HSE06 on r2SCAN geometries predicts that an H atom (neighbours In at 1.89 Å (which has 5 O), In at 2.29 Å (5 O); nearest O at 2.45 and 2.60 Å) at interstitial H (charge -1; as H on metal; nearest metals In at 1.9 Å, In at 2.3 Å, Ga at 3.0 Å, Ga at 3.1 Å and In at 3.2 Å) in indium gallium oxide (amorphous, 2 In per 1 Ga) (remark: such values missed their lab check, which had only other elements; a learned potential made the glass; usually not the lowest form at this charge) has a ²H quadrupole coupling C_Q (eQV_zz/h) of 0.046 MHz and an electric field gradient asymmetry parameter of 0.11.

r2SCAN gives an H atom (neighbours Zn at 1.75 Å (which has 3 O), In at 1.77 Å (4 O), Zn at 1.91 Å (4 O); nearest O at 2.44 and 2.64 Å) at an O vacancy holding one H (charge -1; as H on metal; the missing O was bonded to 1 In, 1 Ga and 2 Zn; nearest metals Zn at 1.3 Å, Ga at 1.9 Å, Zn at 1.9 Å, In at 2.6 Å and Ga at 3.2 Å) in amorphous InGaZnO4 quenched at 3 K/ps (remark: such values missed their lab check, which had only other elements; a learned potential made the glass; it may ionize in a larger cell; metals trap two of the electrons, and in HSE06 such forms are almost never as stable as charge +1) a ²H quadrupole coupling C_Q (eQV_zz/h) of 0.054 MHz and an electric field gradient asymmetry parameter of 0.60.